Computed values

At the HSE06 level, AuHf2Sb3 (space group #115) shows a computed band gap of 0.00 eV.

At the r2SCAN+rVV10 level, Y6BiSe5 (space group C2/m) shows an absorption of a small sphere in water (400 to 700 nm) of 26 μm²/μm³ and an absorption of a small sphere in water (700 to 1350 nm) of 14 μm²/μm³.

At the r2SCAN level, Ni2GeSe4 (space group #62) shows a computed band gap of 0.84 eV.

According to r2SCAN, CaAgAs (space group P63mc) has a mean Bader basin volume (Ca) of 14.0 Å³, a mean Bader basin volume (Ag) of 22.9 Å³ and a mean Bader basin volume (As) of 29.4 Å³.

At the r2SCAN+U level, NiFe2P2O8 (space group #4) shows a computed band gap of 2.62 eV.

According to HSE06, Cr3SnS8 (space group R-3m) has a computed band gap of 0.00 eV.

According to r2SCAN, Zn2CuBaF8 (space group #2) has a formation energy of -2.72 eV/atom.

According to r2SCAN, SnIr4Y2Ge3 (space group #115) has an electrons per atom (filled shells, Sn 5p) of 2.6, a band centre from the Fermi level (filled shells, Sn 5p) of -4.20 eV, an electrons per atom (filled shells, Ge 4s) of 1.4, a band centre from the Fermi level (filled shells, Ge 4s) of -9.68 eV, an electrons per atom (filled shells, Ge 4p) of 2.9 and a band centre from the Fermi level (filled shells, Ge 4p) of -4.20 eV.

At the r2SCAN+rVV10 level, Y5Te4S (space group #139) shows a mean Bader basin volume (Y) of 17.3 Å³, a mean Bader basin volume (Te) of 39.3 Å³ and a mean Bader basin volume (S) of 30.3 Å³.

According to r2SCAN, Sc2Co4GaGe3 (space group P-4m2) has an electrons per atom (filled shells, Sc 3d) of 1.8, a band centre from the Fermi level (filled shells, Sc 3d) of -2.16 eV, an electrons per atom (filled shells, Co 3d) of 8.0, a band centre from the Fermi level (filled shells, Co 3d) of -1.66 eV, an electrons per atom (filled shells, Ga 4s) of 1.2 and a band centre from the Fermi level (filled shells, Ga 4s) of -7.08 eV.

At the r2SCAN level, GaPt5Sc (space group #123) shows a states at the Fermi level per eV per atom of its element (Sc 3d) of 0.30, a states at the Fermi level per eV per atom of its element (Pt 5d) of 0.60, a states at the Fermi level per eV per atom of its element (Ga 4s) of 0.058 and a states at the Fermi level per eV per atom of its element (Ga 4p) of 0.25.

At the HSE06 level, Ca3Cs4F10 (space group #139) shows a computed least direct gap of 8.51 eV and a computed band gap with spin-orbit coupling of 8.41 eV.

At the r2SCAN level, ZrAg2F7 (space group #15) shows a magnetisation of 0.097 T.

At the r2SCAN level, FeZr3Sc3Sb2 (space group #189) shows a colour CIELAB (L*) of 73, a colour CIELAB (a*) of 5, a colour CIELAB (b*) of 3 and a colour CIELAB (C*) of 6.

According to r2SCAN, Mg3NaRb4F12 (space group #229) has a reflectance (450 nm) of 3 %, a reflectance (550 nm) of 2 %, a reflectance (633 nm) of 2 % and a reflectance (650 nm) of 2 %.

According to r2SCAN, Al2NiHf3C (space group #227) has a states at Fermi level with spin-orbit coupling of 0.49 per eV per atom and a cohesive energy with spin-orbit coupling of 6.12 eV/atom.

At the r2SCAN shifted to the HSE06 gap level, Rh3Ca2O8 (space group #12) shows a refractive index at 589 nm (at 21° from b) of 1.96, a refractive index at 589 nm (at 38° from a) of 1.95 and a refractive index at 589 nm (at 25° from c) of 2.56.

At the r2SCAN level, ScOF (space group #70) shows an electrons per atom (filled shells, Sc 3d) of 1.1, a band centre from the valence band top (filled shells, Sc 3d) of -2.45 eV, an electrons per atom (filled shells, O 2p) of 5.0, a band centre from the valence band top (filled shells, O 2p) of -1.34 eV, an electrons per atom (filled shells, F 2p) of 5.6 and a band centre from the valence band top (filled shells, F 2p) of -3.21 eV.

At the r2SCAN level, PuP2IO8 (space group #12) shows a nearest neighbours (P–O) of 1.52 Å, a nearest neighbours (I–O) of 2.08 Å and a nearest neighbours (Pu–O) of 2.22 Å.

According to HSE06, MoOSeCl7 (space group #2) has a computed least direct gap of 2.75 eV.

At the r2SCAN shifted to the HSE06 gap+SOC level, Pb2Tl2Te3 (space group #12) shows a refractive index at long wavelengths of 4.52, an electronic permittivity of 20.4, a refractive index at 589 nm of 4.67, a birefringence at long wavelengths of 0.656, a birefringence at 589 nm of 0.910 and an onset of direct absorption at 1 per μm of 0.82 eV.

According to r2SCAN, PtCa2As2 (space group #12) has a permittivity at 633 nm (ε1) of 7.1 and a permittivity at 633 nm (ε2) of 12.

According to r2SCAN, PtAg5Au4 (space group P4/mmm) has a resistivity times mean free path along worst axis of 16.4 ×10⁻¹⁶ Ω m².

According to r2SCAN+U+rVV10, FeMnKCl6 (space group #149) has a magnetic moment of 0.00 μB/atom.

At the r2SCAN level, AlCuIrMg (space group #216) shows a states at Fermi level with spin-orbit coupling of 0.32 per eV per atom and a cohesive energy with spin-orbit coupling of 4.37 eV/atom.

According to r2SCAN+SOC, KNa2Bi (space group Fm-3m) has a r2SCAN gap with the coupling of 0.13 eV.

At the r2SCAN level, Pd3Sc2Ca (space group #123) shows a unscreened plasma energy of free electrons of 5.62 eV, a least unscreened plasma energy over polarisations of 5.41 eV, a lowest plasmon of 10.41 eV, a plasmonic quality −ε1/ε2 at 633 nm of 0.84, a sunlight absorbed by an opaque piece of 36 % and a daylight through a 10 nm film of 51 %.

According to r2SCAN, schreibersite (NiFe2P) has a shear modulus of 72.5 GPa, a Young's modulus of 192 GPa, a Poisson ratio of 0.32, a density of 7.52 g/cm³, a hydrostatic bulk modulus of 180 GPa and a universal anisotropy index of 0.32.

According to r2SCAN, TaAmO2N (space group #40) has a largest spin moment within a sphere of 6.09 μB, a mean spin splitting in the top 1 eV of filled states of 0.009 eV, a mean spin splitting in the bottom 1 eV of empty states of 0.023 eV, a largest spin polarisation of a current of 16 % and a best other order less best altermagnet of 7.4 meV per magnetic atom.

At the HSE06 level, pyrite IrO2 shows a computed gap of one spin of 2.55 eV.

According to r2SCAN, Na2Ba4Tc2O11 (space group Amm2) has a magnetisation of 0.080 T.

At the r2SCAN level, Na2Cu2(P2O7)F2 (space group C2/c) shows an electron density of states mass of 21 m_e, an effective density of conduction states at 300 K of 2.5e+21 per cm³, a distance to the next conduction band of its spin of 0.00 eV, a hole mass of 7.5 m_e, a hole density of states mass of 8.8 m_e and an effective density of valence states at 300 K of 6.6e+20 per cm³.